Relaxed structures from a DFT study of interstitial O near the interface of orthorhombic HfO2(100) on amorphous SiO2

They can include metastable forms and reference structures, such as a clean host or a free molecule. Learned potentials proposed many of the starting structures, and made any amorphous part.

A periodic cell (Hf50O175Si37, charge -2), relaxed in r2SCAN:
262
Lattice="11.2608 0 0 0.0512 11.2991 0 0 0 25.829" pbc="T T T"
O 9.652 7.969 0.022
O 11.17 10.205 0.035
O 6.688 1.077 0.145
O 2.885 6.008 0.159
O 4.955 7.616 0.214
O 9.263 1.89 0.278
O 0.357 6.764 0.325
O 7.246 8.84 0.272
O 4.854 4.138 0.417
O 2.451 10.911 0.402
Hf 2.398 1.835 0.962
Hf 9.077 4.111 0.964
Hf 1.104 4.958 0.987
Hf 3.558 9.299 1.119
Hf 11.258 8.569 1.21
Hf 4.621 5.866 1.309
Hf 6.808 10.69 1.266
Hf 10.42 0.607 1.442
Hf 5.868 2.793 1.364
Hf 8.199 7.375 1.42
O 8.756 10.697 1.739
O 4.221 1.59 1.787
O 10.869 3.664 1.832
O 6.563 6.172 1.876
O 1.866 8.405 1.884
O 0.954 1.076 2.446
O 7.671 3.313 2.42
O 2.014 3.383 2.424
O 5.327 10.039 2.411
O 8.864 5.58 2.575
O 4.169 7.852 2.634
O 9.896 7.892 2.567
O 6.463 1.006 2.707
O 3.189 5.553 2.651
O 10.994 10.187 2.668
O 0.711 6.088 2.941
O 5.288 4.004 3.023
O 7.485 8.612 3
O 3.029 10.646 3.016
O 9.76 1.605 3.104
Hf 4.608 0.507 3.623
Hf 0.259 2.828 3.623
Hf 2.432 7.296 3.632
Hf 7.046 5.091 3.658
Hf 9.248 9.649 3.732
Hf 7.911 1.803 4.022
Hf 3.416 4.05 4.024
Hf 10.27 6.267 4.038
Hf 5.642 8.549 3.983
Hf 1.268 10.821 3.987
O 3.471 1.952 4.437
O 10.28 4.202 4.5
O 5.807 6.483 4.484
O 1.22 8.726 4.476
O 8.051 11.041 4.514
O 0.5 1.272 5.007
O 5.048 10.308 5.036
O 7.256 3.552 5.053
O 2.736 5.794 5.113
O 9.517 8.067 5.06
O 1.66 3.525 5.186
O 8.434 5.792 5.22
O 3.9 8.043 5.195
O 10.674 10.326 5.237
O 6.124 1.294 5.254
O 9.101 2.003 5.738
O 4.636 4.225 5.715
O 0.173 6.493 5.723
O 6.898 8.762 5.699
O 2.466 11.021 5.697
Hf 2.294 1.78 6.276
Hf 9.052 4.058 6.307
Hf 4.561 6.324 6.273
Hf 0.052 8.594 6.271
Hf 6.823 10.865 6.287
Hf 10.3 0.615 6.623
Hf 8.073 7.389 6.641
Hf 3.658 9.628 6.624
Hf 5.827 2.858 6.666
Hf 1.359 5.086 6.653
O 10.893 3.927 7.11
O 6.391 6.161 7.142
O 1.919 8.498 7.088
O 8.64 10.717 7.135
O 4.119 1.7 7.165
O 0.836 1.094 7.559
O 9.88 7.888 7.636
O 7.601 3.429 7.716
O 3.149 5.615 7.69
O 4.335 7.889 7.738
O 5.421 10.185 7.693
O 6.525 1.135 7.833
O 10.975 10.15 7.794
O 1.982 3.344 7.852
O 8.752 5.657 7.865
O 9.722 1.729 8.348
O 0.75 6.153 8.345
O 3.063 10.716 8.341
O 5.236 3.932 8.428
O 7.497 8.473 8.354
Hf 2.493 7.384 8.805
Hf 0.163 2.868 8.9
Hf 6.939 5.179 8.95
Hf 9.183 9.667 8.905
Hf 4.762 0.616 8.959
Hf 1.216 10.745 9.13
Hf 10.203 6.38 9.226
Hf 7.866 1.915 9.343
Hf 3.399 3.993 9.348
Hf 5.652 8.671 9.347
O 1.114 8.649 9.582
O 10.224 4.323 9.743
O 3.454 1.914 9.884
O 5.799 6.596 9.879
O 8.258 11.203 9.874
O 0.57 1.211 10.044
O 3.769 8.146 10.178
O 9.612 8.098 10.239
O 2.683 5.822 10.301
O 5.044 10.383 10.333
O 6.158 1.319 10.375
O 7.242 3.71 10.435
O 10.659 10.329 10.356
O 1.542 3.584 10.477
O 8.366 5.96 10.452
O 9.148 2.199 11.024
O 7.064 8.968 10.962
O 2.135 10.75 11.024
O 4.505 4.243 11.055
O 0.09 6.479 11.143
Hf 2.128 1.501 11.439
Hf 4.355 6.506 11.41
Hf 0.203 8.648 11.428
Hf 9.042 4.218 11.463
Hf 6.732 10.996 11.62
Hf 10.034 0.475 11.656
Hf 1.359 5.149 11.897
Hf 8.231 7.544 11.876
O 1.875 8.327 12.295
Hf 5.787 3.536 12.444
O 10.89 4.016 12.383
Hf 3.422 9.636 12.372
O 0.288 1.587 12.535
O 4.653 8.072 12.507
O 8.455 11.162 12.546
O 5.922 5.738 12.639
O 3.445 0.663 12.801
O 5.958 1.546 12.941
O 2.155 2.982 12.895
O 8.88 5.79 12.937
O 9.852 8.246 12.867
O 10.995 10.364 12.935
O 2.996 5.958 13.032
O 5.416 10.476 13.184
O 7.794 3.677 13.317
Si 0.451 3.023 13.431
O 7.162 7.881 13.527
Si 4.82 0.637 13.685
O 4.371 3.559 13.739
Si 6.144 6.735 13.97
Si 10.301 9.357 13.992
O 1.19 4.438 14.16
Si 8.26 4.981 14.217
O 2.796 9.801 14.283
Si 2.822 3.776 14.391
Si 3.332 6.39 14.647
O 10.841 2.512 14.69
O 4.817 7.002 14.83
O 0.275 8.791 14.843
O 7.003 5.702 14.927
O 9.128 9.635 15.082
Si 1.849 8.937 15.231
O 4.671 0.885 15.292
O 2.316 7.406 15.327
O 9.331 4.901 15.431
O 3.234 5.005 15.421
O 2.661 2.511 15.452
O 0.358 0.335 15.967
Si 10.963 1.802 16.099
Si 3.961 2.004 16.253
O 9.553 7.41 16.439
O 4.994 3.242 16.499
O 9.441 1.576 16.607
Si 9.173 8.986 16.579
Si 9.583 5.829 16.747
O 1.749 9.555 16.755
Si 0.53 10.529 17.149
O 0.487 2.726 17.183
O 7.454 3.141 17.272
O 10.952 5.246 17.379
O 7.728 9.151 17.356
O 10.36 9.757 17.388
Si 5.979 3.63 17.695
O 3.576 1.515 17.784
Si 8.651 2.238 17.834
O 8.538 5.57 17.935
Si 11.106 3.832 18.16
O 6.021 5.193 18.155
O 0.792 0.075 18.506
O 8.018 1.036 18.701
O 9.7 3.163 18.675
Si 7.031 8.903 18.819
Si 7.319 5.822 18.923
O 5.529 2.762 18.991
O 5.413 8.994 19.109
Si 4.195 1.889 19.247
O 7.34 7.39 19.253
O 0.765 4.145 19.441
O 1.247 6.817 19.673
O 7.693 9.97 19.837
Si 8.39 0.09 19.943
O 4.622 0.539 20.018
O 0.578 9.335 19.987
Si 0.304 10.913 19.952
O 10.003 11.156 20.061
O 3.294 2.689 20.364
O 7.496 5.078 20.351
Si 1.188 5.36 20.392
O 3.07 8.649 20.392
Si 1.526 8.173 20.522
Si 4.676 8.757 20.554
O 2.67 5.127 20.967
O 0.932 0.433 21.149
O 5.111 4.366 21.182
O 7.978 0.863 21.275
O 5.216 7.434 21.32
Si 3.602 3.907 21.421
Si 4.653 0.199 21.605
Si 6.62 4.64 21.635
O 5.062 9.933 21.608
O 0.196 5.464 21.676
O 1.016 7.921 22.046
O 7.266 3.281 22.206
O 3.242 0.425 22.301
O 5.694 1.131 22.423
Si 7.21 1.688 22.386
Si 1.681 0.663 22.545
O 6.541 5.785 22.786
Si 0.452 6.598 22.815
Si 5.484 7.019 22.866
O 3.416 3.647 23.017
O 1.406 2.146 23.135
O 4.108 6.668 23.622
O 10.357 6.746 23.672
O 6.174 8.229 23.723
O 1.252 10.881 23.661
O 8.022 1.409 23.761
O 1.635 6.224 23.829
Si 2.534 2.841 24.123
Si 2.846 6.952 24.646
O 3.318 1.714 24.948
O 2.684 8.481 25.136
Si 5.872 8.668 25.236
Si 1.153 11.056 25.249
Si 7.884 1.922 25.261
Si 10.155 6.423 25.267
O 1.891 3.573 25.479
O 10.647 4.779 25.517
O 7.407 3.425 25.619
O 5.197 10.091 25.623
O 0.586 1.226 25.754
O 8.603 5.879 25.804

A periodic cell (Hf50O175Si37, charge -1, net moment 1 μB), relaxed in r2SCAN:
262
Lattice="11.2608 0 0 0.0512 11.2991 0 0 0 25.829" pbc="T T T"
O 9.644 7.968 0.019
O 11.161 10.211 0.04
O 6.684 1.078 0.148
O 2.875 6.01 0.156
O 4.943 7.63 0.223
O 9.259 1.885 0.278
O 0.346 6.759 0.326
O 7.239 8.84 0.279
O 4.851 4.137 0.419
O 2.444 10.91 0.403
Hf 2.399 1.832 0.958
Hf 9.072 4.106 0.954
Hf 1.097 4.952 0.968
Hf 3.551 9.295 1.11
Hf 11.252 8.568 1.202
Hf 4.615 5.868 1.296
Hf 6.803 10.69 1.264
Hf 10.418 0.605 1.437
Hf 5.868 2.788 1.358
Hf 8.195 7.374 1.416
O 8.752 10.693 1.747
O 4.22 1.588 1.792
O 10.865 3.666 1.831
O 6.555 6.173 1.877
O 1.859 8.405 1.888
O 0.949 1.076 2.449
O 7.669 3.312 2.416
O 2.014 3.383 2.426
O 5.327 10.039 2.415
O 8.859 5.578 2.576
O 4.161 7.861 2.648
O 9.893 7.891 2.564
O 6.463 1.005 2.712
O 3.198 5.554 2.651
O 10.994 10.184 2.671
O 0.714 6.091 2.945
O 5.289 3.993 3.03
O 7.484 8.605 3.01
O 3.026 10.65 3.023
O 9.759 1.606 3.107
Hf 4.605 0.505 3.618
Hf 0.26 2.826 3.612
Hf 7.038 5.091 3.649
Hf 2.423 7.292 3.624
Hf 9.243 9.65 3.723
Hf 7.912 1.802 4.013
Hf 3.417 4.049 4.014
Hf 10.267 6.268 4.025
Hf 5.638 8.548 3.981
Hf 1.266 10.821 3.983
O 3.471 1.949 4.446
O 10.282 4.203 4.501
O 5.805 6.482 4.489
O 1.228 8.728 4.488
O 8.054 11.042 4.52
O 0.502 1.271 5.009
O 5.045 10.307 5.039
O 7.259 3.55 5.05
O 2.737 5.794 5.109
O 9.521 8.067 5.058
O 1.659 3.526 5.186
O 8.43 5.794 5.218
O 3.911 8.039 5.227
O 10.671 10.326 5.242
O 6.126 1.292 5.263
O 9.104 2.005 5.74
O 4.639 4.23 5.718
O 0.169 6.495 5.725
O 6.902 8.768 5.705
O 2.461 11.017 5.711
Hf 2.292 1.776 6.264
Hf 9.057 4.058 6.287
Hf 4.563 6.318 6.274
Hf 0.053 8.594 6.263
Hf 6.823 10.861 6.28
Hf 10.298 0.614 6.612
Hf 1.358 5.09 6.631
Hf 8.081 7.393 6.624
Hf 3.655 9.627 6.627
Hf 5.831 2.857 6.651
O 10.891 3.94 7.116
O 6.394 6.177 7.146
O 1.916 8.493 7.104
O 8.64 10.723 7.142
O 4.115 1.714 7.173
O 0.83 1.096 7.563
O 9.877 7.895 7.635
O 7.606 3.428 7.713
O 3.142 5.613 7.678
O 5.42 10.182 7.691
O 1.971 3.342 7.845
O 4.315 7.893 7.8
O 10.976 10.15 7.804
O 6.519 1.139 7.851
O 8.762 5.657 7.857
O 0.763 6.177 8.346
O 9.717 1.73 8.356
O 5.247 3.943 8.419
O 7.502 8.478 8.358
O 3.063 10.721 8.36
Hf 2.477 7.384 8.814
Hf 0.15 2.87 8.889
Hf 6.965 5.17 8.92
Hf 9.175 9.681 8.905
Hf 4.765 0.618 8.954
Hf 1.206 10.765 9.118
Hf 10.206 6.388 9.208
Hf 7.864 1.914 9.343
Hf 3.398 3.965 9.288
Hf 5.679 8.677 9.346
O 1.149 8.678 9.61
O 10.239 4.335 9.754
O 3.453 1.914 9.876
O 5.827 6.584 9.866
O 8.223 11.209 9.875
O 0.563 1.222 10.051
O 9.631 8.103 10.231
O 2.709 5.786 10.26
O 3.803 8.11 10.264
O 5.07 10.392 10.314
O 6.142 1.363 10.42
O 7.25 3.723 10.441
O 8.385 5.965 10.445
O 10.651 10.345 10.366
O 1.544 3.578 10.472
O 9.15 2.207 11.032
O 4.523 4.223 11.02
O 7.093 8.975 10.957
O 2.127 10.791 11.043
O 0.119 6.501 11.137
Hf 4.394 6.361 11.335
Hf 2.116 1.547 11.425
Hf 0.193 8.666 11.434
Hf 9.055 4.223 11.462
Hf 6.723 11.002 11.63
Hf 10.04 0.49 11.677
Hf 8.25 7.544 11.847
Hf 1.356 5.146 11.881
O 4.665 8.171 12.243
O 1.858 8.4 12.341
Hf 5.83 3.447 12.384
O 10.896 4.039 12.407
Hf 3.326 9.764 12.41
O 0.292 1.611 12.547
O 8.449 11.169 12.544
O 5.909 5.697 12.63
O 3.432 0.688 12.822
O 2.166 3 12.887
O 8.847 5.783 12.949
O 9.85 8.243 12.867
O 5.983 1.488 12.977
O 2.992 6.018 12.954
O 10.979 10.371 12.955
O 5.357 10.45 13.194
O 7.784 3.656 13.32
Si 0.474 3.049 13.449
O 7.117 7.863 13.469
Si 4.81 0.626 13.719
O 4.403 3.514 13.676
Si 6.174 6.68 13.952
Si 10.286 9.351 14.004
O 1.246 4.478 14.146
Si 8.251 4.954 14.23
O 2.77 9.836 14.331
Si 2.878 3.783 14.363
Si 3.323 6.434 14.565
O 4.785 7.144 14.603
O 10.889 2.545 14.716
O 6.977 5.673 14.944
O 0.26 8.782 14.852
O 9.101 9.609 15.082
O 4.655 0.881 15.317
O 3.356 5.045 15.328
O 2.321 7.413 15.309
Si 1.823 8.941 15.261
O 9.313 4.891 15.442
O 2.687 2.556 15.452
O 0.361 0.325 15.967
Si 10.987 1.802 16.113
Si 3.963 2.018 16.277
O 9.545 7.394 16.443
O 5.008 3.244 16.513
O 9.455 1.594 16.589
Si 9.151 8.969 16.587
Si 9.584 5.814 16.765
O 1.716 9.537 16.787
O 0.516 2.711 17.203
Si 0.5 10.529 17.166
O 7.463 3.126 17.29
O 10.96 5.224 17.371
O 7.706 9.127 17.356
O 10.329 9.757 17.387
Si 5.992 3.615 17.721
O 3.559 1.532 17.797
Si 8.669 2.224 17.837
O 8.549 5.556 17.958
Si 11.121 3.819 18.172
O 6.034 5.179 18.177
O 0.737 0.093 18.511
O 8.061 0.998 18.681
O 9.716 3.146 18.681
Si 7.021 8.888 18.829
O 5.534 2.737 19.005
Si 7.331 5.811 18.95
O 5.404 8.97 19.109
Si 4.187 1.884 19.264
O 7.347 7.38 19.268
O 0.778 4.141 19.448
O 1.249 6.81 19.673
O 7.677 9.962 19.839
Si 8.389 0.073 19.952
O 4.595 0.524 20.023
O 0.6 9.334 19.961
Si 0.294 10.905 19.967
O 9.992 11.109 20.127
O 3.296 2.691 20.38
O 7.509 5.069 20.378
Si 1.193 5.358 20.4
O 3.072 8.635 20.407
Si 1.527 8.168 20.521
Si 4.676 8.743 20.561
O 2.673 5.131 20.981
O 0.942 0.431 21.146
O 5.117 4.367 21.184
O 7.953 0.883 21.253
O 5.221 7.422 21.326
Si 3.609 3.912 21.431
Si 4.647 0.185 21.611
O 5.071 9.922 21.609
Si 6.622 4.636 21.657
O 0.192 5.461 21.676
O 0.996 7.926 22.04
O 7.257 3.279 22.239
O 3.242 0.397 22.321
O 5.684 1.127 22.424
Si 7.199 1.683 22.389
Si 1.682 0.655 22.547
O 6.536 5.78 22.809
Si 0.439 6.601 22.81
Si 5.482 7.016 22.874
O 3.427 3.652 23.028
O 1.417 2.141 23.135
O 4.101 6.674 23.629
O 10.344 6.745 23.669
O 6.171 8.227 23.729
O 1.236 10.879 23.662
O 8.015 1.385 23.76
O 1.622 6.231 23.828
Si 2.541 2.839 24.122
Si 2.834 6.955 24.641
O 3.325 1.716 24.956
O 2.669 8.482 25.142
Si 5.867 8.673 25.237
Si 1.146 11.057 25.248
Si 7.881 1.915 25.253
Si 10.145 6.421 25.261
O 1.89 3.57 25.477
O 10.64 4.774 25.509
O 7.405 3.419 25.612
O 5.193 10.097 25.625
O 0.584 1.228 25.757
O 8.597 5.877 25.805

A periodic cell (Hf50O175Si37, charge -2), relaxed in r2SCAN:
262
Lattice="11.2608 0 0 0.0512 11.2991 0 0 0 25.829" pbc="T T T"
O 9.659 7.95 0.011
O 11.184 10.187 0.019
O 6.739 1.037 0.109
O 2.878 5.992 0.147
O 4.932 7.617 0.203
O 9.303 1.878 0.281
O 0.363 6.744 0.313
O 7.246 8.813 0.255
O 4.871 4.119 0.397
O 2.47 10.901 0.384
Hf 2.415 1.814 0.96
Hf 9.103 4.086 0.955
Hf 1.111 4.952 1.009
Hf 3.563 9.29 1.135
Hf 11.28 8.55 1.19
Hf 5.89 2.768 1.337
Hf 4.631 5.849 1.284
Hf 6.836 10.663 1.258
Hf 10.45 0.58 1.434
Hf 8.213 7.349 1.406
O 8.786 10.669 1.72
O 4.244 1.562 1.766
O 10.897 3.648 1.835
O 6.576 6.143 1.845
O 1.878 8.385 1.893
O 0.986 1.042 2.435
O 2.039 3.346 2.446
O 7.694 3.281 2.39
O 5.352 10.009 2.403
O 9.925 7.86 2.545
O 3.218 5.516 2.634
O 8.887 5.552 2.555
O 4.181 7.828 2.631
O 6.484 0.979 2.682
O 11.024 10.158 2.659
O 0.747 6.063 2.921
O 5.313 3.956 3.006
O 7.51 8.591 2.971
O 3.058 10.62 2.996
O 9.796 1.586 3.081
Hf 4.64 0.481 3.612
Hf 0.297 2.79 3.623
Hf 7.069 5.053 3.635
Hf 2.459 7.262 3.632
Hf 9.278 9.612 3.712
Hf 7.943 1.775 3.993
Hf 3.449 4.013 4.018
Hf 10.306 6.233 4.024
Hf 5.666 8.521 3.968
Hf 1.301 10.79 3.982
O 3.515 1.917 4.446
O 5.833 6.455 4.442
O 10.342 4.173 4.49
O 1.281 8.708 4.483
O 8.083 11.011 4.485
O 0.538 1.233 4.997
O 7.29 3.51 5.012
O 9.559 8.022 5.022
O 5.073 10.284 5.028
O 2.779 5.759 5.096
O 6.157 1.259 5.245
O 1.714 3.484 5.226
O 8.48 5.731 5.171
O 3.942 8.019 5.21
O 10.71 10.277 5.218
O 6.943 8.742 5.643
O 9.157 1.96 5.67
O 4.673 4.193 5.705
O 0.238 6.468 5.694
O 2.506 11.004 5.695
Hf 2.341 1.75 6.306
Hf 9.11 3.997 6.28
Hf 4.595 6.29 6.259
Hf 0.106 8.56 6.272
Hf 6.864 10.831 6.256
Hf 10.352 0.57 6.593
Hf 8.12 7.337 6.557
Hf 3.692 9.624 6.629
Hf 5.848 2.818 6.651
Hf 1.42 5.066 6.675
O 6.434 6.104 7.046
O 10.954 3.955 7.118
O 1.963 8.525 7.121
O 8.668 10.685 7.114
O 4.151 1.665 7.212
O 0.885 1.041 7.54
O 7.614 3.398 7.64
O 9.903 7.861 7.576
O 3.215 5.6 7.675
O 5.483 10.158 7.698
O 6.572 1.098 7.841
O 8.8 5.606 7.798
O 4.352 7.895 7.762
O 11.002 10.115 7.796
O 2.009 3.344 7.98
O 9.764 1.813 8.172
O 7.514 8.388 8.22
O 0.841 6.242 8.299
O 5.261 3.875 8.433
O 3.145 10.699 8.385
Hf 2.589 7.363 8.844
Hf 0.104 2.841 8.934
Hf 6.974 5.162 8.88
Hf 9.124 9.626 8.899
Hf 4.872 0.575 9.026
Hf 10.259 6.362 9.129
Hf 1.265 10.691 9.102
Hf 7.937 1.917 9.299
Hf 5.715 8.64 9.273
Hf 3.488 3.954 9.419
O 1.269 8.647 9.649
O 5.755 6.547 9.669
O 8.561 0.036 9.805
O 10.437 4.423 9.759
O 0.678 1.174 10.009
O 3.612 1.905 10.021
O 9.686 8.068 10.168
O 7.33 3.683 10.302
O 2.759 5.767 10.254
O 10.762 10.252 10.344
O 6.31 1.239 10.428
O 8.41 5.959 10.356
O 3.902 8.087 10.36
O 5.133 10.328 10.385
O 7.361 9.122 10.558
O 9.516 2.291 10.7
O 1.675 3.486 10.689
O 0.097 6.542 11.033
O 2.207 10.79 11.061
O 4.742 4.362 11.157
Hf 2.142 1.522 11.429
Hf 4.454 6.45 11.433
Hf 0.212 8.622 11.433
Hf 9.979 0.452 11.485
Hf 9.042 4.229 11.484
Hf 8.269 7.59 11.654
Hf 1.29 5.236 11.844
Hf 6.66 10.845 11.871
O 6.337 6.86 12.113
Hf 6.1 3.285 12.41
O 1.869 8.339 12.383
O 8.387 0.068 12.474
O 0.265 1.498 12.529
O 10.851 4.043 12.489
Hf 3.258 9.773 12.577
O 8.023 3.162 12.729
O 3.077 5.867 12.852
O 9.827 8.134 12.851
O 10.892 10.3 12.92
O 3.215 0.743 12.981
O 6.02 1.352 12.997
O 8.486 5.826 12.968
O 7.138 9.018 13.017
O 4.498 8.07 13.103
O 1.84 3.26 13.333
O 5.112 10.573 13.301
Si 0.227 2.861 13.362
Si 6.069 7.893 13.411
Si 4.662 0.87 13.789
O 4.338 2.83 13.753
O 0.851 5.836 13.777
O 6.242 4.646 13.868
Si 10.251 9.257 13.976
Si 7.457 5.629 14.238
Si 2.321 6.115 14.324
O 2.571 9.919 14.426
Si 3.024 3.391 14.494
O 6.682 7.053 14.658
O 10.916 2.658 14.813
O 0.208 8.662 14.856
O 2.966 4.858 15.146
O 9.078 9.559 15.076
O 2.495 7.407 15.268
Si 1.758 8.859 15.291
O 4.692 0.819 15.453
O 8.346 5.258 15.555
O 2.646 2.347 15.682
O 0.319 0.294 15.974
Si 10.945 1.765 16.144
O 9.388 1.567 16.546
Si 3.981 1.867 16.47
O 9.468 7.429 16.577
Si 9.073 8.998 16.609
O 4.853 3.247 16.651
Si 9.252 5.844 16.748
O 1.603 9.421 16.833
O 10.617 4.982 16.939
O 7.368 3.091 17.25
Si 0.444 10.49 17.177
O 0.437 2.641 17.279
O 7.629 9.184 17.39
O 10.238 9.806 17.413
Si 8.565 2.173 17.786
Si 5.947 3.635 17.764
O 3.659 1.363 17.984
Si 10.917 3.826 18.05
O 6.043 5.205 18.177
O 8.601 5.6 18.202
O 0.734 0.052 18.512
O 7.952 0.942 18.621
O 9.586 3.093 18.66
Si 6.97 8.936 18.872
O 5.549 2.801 19.096
Si 7.277 5.84 19.05
O 5.359 9.076 19.175
O 0.545 4.376 19.26
O 7.231 7.416 19.31
Si 4.273 1.863 19.41
O 1.204 6.916 19.663
Si 8.331 0.114 19.947
O 7.7 9.957 19.894
Si 0.247 10.969 19.983
O 0.474 9.387 20.075
O 9.956 11.282 20.119
O 4.808 0.585 20.214
Si 1.077 5.439 20.32
O 3.28 2.65 20.437
O 3.008 8.728 20.418
O 7.412 5.088 20.467
Si 1.469 8.242 20.56
Si 4.616 8.782 20.607
O 2.544 5.075 20.859
O 0.939 0.489 21.139
O 7.835 0.961 21.203
O 5.002 4.443 21.204
O 5.147 7.427 21.321
Si 3.507 3.935 21.433
O 0.125 5.512 21.631
Si 6.505 4.641 21.721
O 5 9.892 21.726
Si 4.682 0.172 21.777
O 0.996 7.934 22.08
O 3.228 0.461 22.336
O 7.09 3.267 22.302
Si 7.179 1.674 22.455
Si 1.662 0.688 22.555
O 5.727 1.004 22.683
Si 0.416 6.597 22.812
O 6.452 5.789 22.861
Si 5.42 7.042 22.88
O 3.329 3.718 23.031
O 1.372 2.162 23.151
O 4.036 6.709 23.612
O 1.235 10.879 23.643
O 8.135 1.421 23.738
O 10.323 6.728 23.666
O 6.14 8.243 23.713
O 1.595 6.197 23.82
Si 2.502 2.855 24.14
Si 2.787 6.952 24.652
O 3.317 1.724 24.926
O 2.618 8.476 25.15
Si 5.862 8.666 25.235
Si 1.167 11.037 25.237
Si 7.936 1.898 25.251
Si 10.155 6.4 25.263
O 1.885 3.559 25.511
O 10.661 4.761 25.512
O 7.434 3.394 25.598
O 5.196 10.088 25.627
O 0.605 1.207 25.745
O 8.61 5.852 25.791
